Simulation summary

Compound, Case, Method, Remark, log10 of the Ru(0001)/HfO2 uptake rate ratio at 150 °C, log10 of the Ru(0001)/HfO2 uptake rate ratio at 250 °C, log10 of the Ru(0001)/HfO2 uptake rate ratio at 350 °C
clean Ru(0001) surface versus an a-HfO2 surface with 6.7 OH groups per nm², "initial uptake of (cyclopentadienyl)tris(dimethylamido)hafnium after the inhibitor butanal (100 Pa; a full layer wherever it stays), precursor pressure at the surface 10 Pa", transition-state theory on optB88-vdW//r2SCAN+rVV10 (no better than guessing on published processes), "r2SCAN+rVV10 missed its lab check on sticking probabilities; first steps on ideal surfaces, not a film's selectivity; one patch of a glass that a learned potential made; this approach missed its lab check on selectivity; uptake on HfO2 is rough; uptake on Ru(0001) may be too high", -11.8, -11.6, -11.5